Computed values

According to HSE06 on r2SCAN geometries, an O atom (bonded to 2 In and 2 Zn; 2.59 Å from the defect) at interstitial H (charge -1; as a hydroxyl; nearest metals Zn at 2.4 Å, Ga at 2.4 Å, In at 2.7 Å, Zn at 2.8 Å and Zn at 2.8 Å) in amorphous multicomponent oxide with In, Ga and Zn cations in a mole ratio of 1:3:2 (remark: such values missed their lab check; a learned potential made the glass; metals trap two of the electrons, and in HSE06 such forms are almost never as stable as charge +1) has a ¹⁷O quadrupolar coupling constant C_Q of 1.80 MHz.
At the optB88-vdW//rev-vdW-DF2 level, the dissociation of adsorbed H2 into 2 adsorbed H atoms on Mo(110) at an EtCp coverage of 2.3 nm⁻² (slab area 1.75 × 10⁻¹⁴ cm² per cell) (remark: the same calculation in rev-vdW-DF2 missed its lab check on clean surfaces' barriers; the saddle has no imaginary mode on a rigid slab; the saddle is mainly another motion than the bond's breaking; the clean surface's cell may differ in width) shows a difference in gas-referenced transition-state energy between the covered and clean surfaces (covered − clean) of 0.17 eV.
According to RPBE//rev-vdW-DF2, I atom transfer from adsorbed MoI3 to the Si-terminated Mo5Si3(110) surface, leaving MoI2* (remark: close to its periodic image, so may depend on the cell's size; the barrier may be too low, as DFT didn't follow the whole path) has an activation energy from the adsorbed reactant of 0.38 eV.
According to DD-RSH-CAM, an As_i center in stibnite antimony trisulfide has a nearest-neighbour As–S distance, charge state +5 of 2.16 angstrom, a nearest-neighbour As–S distance, charge state +3 of 2.19 angstrom, a nearest-neighbour As–S distance, charge state +1 of 2.22 angstrom, a nearest-neighbour As–S distance, charge state -1 of 2.18 angstrom and a nearest-neighbour As–S distance, charge state -3 of 2.25 angstrom.
According to HSE06, the Ca_Al-Ti_Al complex in wurtzite aluminum nitride (most favourable atomic arrangement for each defect charge) (remark: not checked against measurements) has a lowest eigenvalue of the elastic dipole tensor in charge state 0 (positive for lattice expansion) of 14.0 eV, a middle principal value of the elastic dipole tensor P_ij at q = 0 (positive = expands the crystal) of 22.1 eV and a largest principal value of the elastic dipole tensor in charge state 0 (positive for lattice expansion) of 22.9 eV.
According to ωB97M-V/SMD//B3LYP-D4, the aqueous oxidation of the Si-Ge bond of Si(GeH3)3-GeH3 (a cluster model of SiGe) by H2SO5 (3 further explicit waters, etchant at 1 mol/L, its parts already together, one-step oxidation) (remark: this method missed its lab check; the change with temperature is unreliable; probably too high, as this functional overestimates saddles with a long O-O bond; ωB97M-V's barriers for Ge and SiGe are far above those from measured etch rates) has a free energy of activation ΔG_act (80 °C, max. rise from reactants or any prior minimum) of 149.9 kJ mol⁻¹, a decadic logarithm of the Eyring–Polanyi rate per bond in s⁻¹ at 80 °C with the pre-formed etchant complex at 1 mol dm⁻³ of -9.3, a free energy of activation ΔG_act (130 °C, max. rise from reactants or any prior minimum) of 158.6 kJ mol⁻¹ and a decadic logarithm of the Eyring–Polanyi rate per bond in s⁻¹ at 130 °C with the pre-formed etchant complex at 1 mol dm⁻³ of -7.6.
At the rev-vdW-DF2 on r2SCAN+rVV10 geometries level, the reaction Si-Si + H2 → Si-H + H-Si of one molecule with one Si-Si bond in amorphous silicon nitride with excess silicon and 13 at.% incorporated H (SiN:H, simulated as Si52N56H16) (at a single typical bond 2.37 Å long, where the attacked atom has 1 Si–H, 2 Si–N and 1 Si–Si bonds and the leaving atom has 2 Si–N and 2 Si–Si, its back-bonds at 105°, 115° and 124° to the reacting bond) (remark: the same calculation in r2SCAN+rVV10 missed its lab check on reaction energies; the glass is a bond-switching model) shows an overall reaction energy from the free gas molecule and guest-free glass to the product (negative if downhill) of -0.08 eV.
At the rev-vdW-DF2 level, the reaction Rh(CH2CHCHCH2)(Cp)* → Rh(CH2CHCCH2)(Cp)* + H* on Rh(211) precovered with 7.3 CO per nm² (slab area 1.78 × 10⁻¹⁴ cm² per cell) (remark: this method missed its lab check on clean surfaces' barriers; it binds differently on the clean surface) shows a difference in gas-referenced transition-state energy between the covered and clean surfaces (covered − clean) of 0.58 eV.
At the HSE06 level, the Al_Ti-Y_Ti complex in anatase (titanium dioxide) (charge -1, spin 1/2, about Cs symmetry, nucleus: O with 1 Al at 1.89 Å and 2 Ti at 1.89 to 1.99 Å, 2.64 Å from the atom with the most spin, mean of 2 alike) (remark: this charge is never the stable one) shows a p-orbital spin population in the atom's PAW sphere of 0.028 electrons.
At the HSE06 level, the F_O-La_Hf complex in monoclinic hafnium oxide (charge +1, spin 1/2, on the O site with 3 Hf at a mean 2.08 Å, about C1 symmetry, nucleus: Hf with 7 O at 2.02 to 2.46 Å, 2.04 Å from the atom with the most spin) shows a site spin magnetisation (Voronoi-cell integration) of -0.014 electrons, a N_s↑ − N_s↓ in the atom's PAW sphere of -0.001 electrons, a p-orbital spin population in the atom's PAW sphere of -0.001 electrons and a d-orbital spin population in the atom's PAW sphere of -0.013 electrons.
At the HSE06 on r2SCAN geometries level, an O atom (bonded to 3 In and 1 Zn; to 4 In without the defect; 2.92 Å from the defect) at an O vacancy (charge +2; the missing O was bonded to 4 In; nearest metals In at 2.0 Å, In at 2.5 Å, In at 2.9 Å, In at 3.0 Å and Zn at 3.2 Å) in amorphous InZnO_x (In/Zn = 5/1) (remark: such values missed their lab check; a learned potential made the glass; includes a lasting rearrangement of the glass) shows a ¹⁷O quadrupolar coupling constant C_Q of -3.51 MHz.
According to HSE06, an Al vacancy close to the Si3N4/Al0.25Ga0.75N interface for the two polar orientations of Al0.25Ga0.75N (d = 5.8 Å from interface 1 on the Al0.25Ga0.75N side, metal-polar Al0.25Ga0.75N (0001) contacting Si3N4, 4×N coordination) (remark: one site in one model; this method missed its lab check) has an ε_vert(-2→-3) − E_VBM(Al0.25Ga0.75N) of 3.11 eV, a lattice relaxation energy following the vertical -2 → -3 transition of 0.78 eV, an ε_vert(-3→-2) − E_VBM(Al0.25Ga0.75N) of 1.75 eV, a lattice relaxation energy following the vertical -3 → -2 transition of 0.58 eV and a total mass-weighted displacement, -2/-3 of 2.0 amu^½ Å.
According to HSE06 at r2SCAN's lattice, Mg on Si's site in 4H-SiC (space group P63mc) (4H polytype, charge 0, C3v symmetry, local vibrational mode: the 2nd highest of 3, mostly of atoms other than the defect's Mg, 2-fold degenerate, in a phonon gap) (remark: its lab check passed, but had no case like this) has a harmonic wavenumber for a supercell of 96 lattice sites with single-k-point sampling of 642 cm^-1.
According to HSE06 on r2SCAN geometries, an O atom (bonded to 1 In and 2 Ga at 1.83 to 2.31 Å) in amorphous InGaO_x (In/Ga = 2/1) (sample 4, generated by quenching, no defect introduced) (remark: such values missed their lab check; a learned potential made the glass) has a ¹⁷O quadrupolar coupling constant C_Q of 5.38 MHz.
At the r2SCAN+rVV10 on rescaled r2SCAN geometries level, interstitial F in Nb4N3 (space group I4/mmm) (F takes a site of N and pushes that atom out, under 1 bar of F2, if no compound forms) (remark: not checked against measurements; the lowest interstitial has a host atom off its site, which may take a high barrier to reach; beyond the dilute limit, so only a formal value) shows a base-10 logarithm of the solid solubility of fluorine at 100 °C in atoms per matrix atom of 12.0, a base-10 logarithm of the solid solubility of fluorine at 400 °C in atoms per matrix atom of 5.0 and a base-10 logarithm of the solid solubility of fluorine at 800 °C in atoms per matrix atom of 1.8.
According to r2SCAN+rVV10 on rescaled rev-vdW-DF2 geometries, subsurface B interstitial at the Si-terminated PtSi(011) surface (axis convention b < a < c, θ(B) = 1.3 nm⁻², preferred site between 2.37 and 4.73 Å deep) (remark: the same calculation in rev-vdW-DF2 missed its lab check on pure metals; a host atom moved far off its site; reference state: metastable, as a structure with a displaced host atom lies lower) has a relative energy vs. surface B of 1.00 eV.